{"compound": "InGaZnO4 (amorphous, low density, 5.53 g/cm³)", "system": "O atom (bonded to 2 In, 1 Ga and 1 Zn; 3.50 Å from the defect) at interstitial H (charge +1; as a hydroxyl; nearest metals Zn at 2.5 Å, Ga at 2.7 Å, In at 2.8 Å, Zn at 2.9 Å and Zn at 3.0 Å)", "method": "DFT (r2SCAN)", "remark": "such values missed their lab check; a learned potential made the glass", "quadrupole coupling C_Q of ¹⁷O [MHz]": 1.16, "field-gradient asymmetry η": 0.74}